Computed values

With r2SCAN, we obtain for PbGe2SiO8 in Pmmm, No. 47 an atomic volume of 10.2 Å³ per atom.
With PBEsol+D3, we obtain for H12CuSnN2O6 in P-1, No. 2 a largest single-site spin moment (m_max) of 0.596 μB.